Computed values

Calculations on orthorhombic ordered HfSn₀.₅Ge₀.₅O₄ (space group Cmmm) (+1.5% biaxial strain in the (010) plane) with PET-MAD-S 1.6 (machine-learned potential) yield an energy relative to the unstrained structure of 9.886 meV/atom and a ⟨σ∥⟩ (tension positive) of 8.797 GPa.
Calculations on M'-YTaO4 (space group P2/c) (-2% uniaxial strain along [010]) with PET-OMat-S (machine-learned potential) yield an energy relative to the unstrained structure of 1.780 meV/atom and a uniaxial normal stress (compression negative) of -2.403 GPa.